Simulation summary

SnZr4 [Imma]
functional: r²SCAN
Zr–Zr nearest-neighbor distance: 2.91 Å
closest Zr–Sn contact distance: 3.05 Å